Crystal & Space group & Theory & Density of states N(E) averaged over approximately E$_F$ ± 0.4 eV [states/eV per atom] & Spin polarization around the Fermi energy [%] & Maximum local spin moment [μB] \\
\hline
KTiF$_2$Cl$_2$ & P4/mmm, tetragonal & PBEsol & 0.402 & 95.27 & 0.745 \\